Computed values

According to PBE0@PBE, trigonal kalsilite (AlKSiO<sub>4</sub>) has a calculated band gap of 7.1 eV.